Simulation summary

compound, space group, functional, calculated smallest direct gap [eV], experimental value
Tl3NbS4, #217, GGA-PBE, 2.54, band gap = 2.58 eV